{"formula": "InGaZnO₄ in a low-density amorphous state at 5.24 g/cm³", "case": "O atom (bonded to 1 Ga and 3 Zn; 2.95 Å from the defect) at interstitial H (charge +1; as a hydroxyl; nearest metals Ga at 2.5 Å, Zn at 2.7 Å, In at 2.9 Å, Ga at 3.0 Å and In at 3.0 Å)", "xc": "r²SCAN", "remark": "such values missed their lab check; a learned potential made the glass", "¹⁷O C_Q [MHz]": -3.40, "EFG tensor asymmetry": 0.55}